First-principles data

A Ga atom (bonded to 4 O; 3.25 Å from the defect) at interstitial H (charge -1; as a hydroxyl; nearest metals Ga at 2.4 Å, Zn at 2.6 Å, In at 2.6 Å, Ga at 3.0 Å and Ga at 3.1 Å) in low-density amorphous InGaZnO₄ (4.75 g/cm³) was studied in DFT-r2SCAN (remark: not checked against measurements; a learned potential made the glass; metals trap two of the electrons, and in HSE06 such forms are almost never as stable as charge +1; includes a lasting rearrangement of the glass; without the cell's charged background, about 0.2 eV higher per unit of positive charge; with the core hole its sign may differ), where its initial-state Ga 1s binding energy relative to the average for gallium in the defect-free film equals 0.22 eV and its initial-state contribution to the Ga 1s binding energy shift, referenced to the same atom with no defect present equals 0.24 eV.